regular Sn-Al bond with added F near the interface of amorphous Al2O3 on SnO(001), 0.7 Å into the SnO from interface 1 by TASK (remark: one site in one model; shallow levels aren't counted; the passivant doesn't stay bonded at the defect) → q (E_VBM ≤ EF ≤ E_CBM, SnO) -1 e